formula	space group	functional	remark	F K-edge XANES first-peak cross section (BSE) [Mb]
tin(IV) fluoride (SnF₄)	No. 139	the Bethe-Salpeter equation for an X-ray absorption spectrum (on r2SCAN's bands)	at one of F's 2 sites	1.50
Mg₃Tl₄F₁₀	No. 139	the Bethe-Salpeter equation for an X-ray absorption spectrum (on r2SCAN's bands)	at one of F's 4 sites	0.90
Pd₂BiNaF₈	No. 97	the Bethe-Salpeter equation for an X-ray absorption spectrum (on r2SCAN's bands)	-	1.11
PrCa₂NaF₈	No. 139	the Bethe-Salpeter equation for an X-ray absorption spectrum (on r2SCAN's bands)	-	1.01
strontium hexafluorogermanate (SrGeF₆)	No. 148	the Bethe-Salpeter equation for an X-ray absorption spectrum (on r2SCAN's bands)	-	1.45
Na3RhF6	Fm-3m	the Bethe-Salpeter equation for an X-ray absorption spectrum (on r2SCAN's bands)	-	1.45
YCs₃F₆	No. 139	the Bethe-Salpeter equation for an X-ray absorption spectrum (on r2SCAN's bands)	-	2.03
SbNS2F6	C2/m	the Bethe-Salpeter equation for an X-ray absorption spectrum (on r2SCAN's bands)	at one of F's 2 sites	1.72